Computed values

Within r2SCAN+rVV10 with HSE06 band edges, a P3₁21 Se(101̄0)/R3m MoS₂(0001) junction is found to have a VBO (film − the substrate) of 0.349 eV and a CBO (film − the substrate) of 0.514 eV. Fm3̄m YP(100) on P4₂/mnm TaO₂(110) was studied in r2SCAN+rVV10, where its W_sep equals 1.27 J m⁻², its minimum interfacial distance equals 2.25 Å and its contact potential difference equals 0.403 eV. Within HSE06+SOC, a Ge/GaAs₁₋ₓPₓ (x = 0.125) heterostructure, (110) orientation, at the in-plane lattice constant of AlAs (remark: this method failed a lab check: barrier for electrons) is found to have a CBO (second layer − the first layer) of 0.0567 eV. a Cmcm Al₂TiO₅(010)/P4₂/nmc ZrO₂(101) junction was studied in r2SCAN+rVV10 with HSE06 band edges, where its VBO (film − the substrate) equals 0.00984 eV and its CBO (film − the substrate) equals -0.961 eV.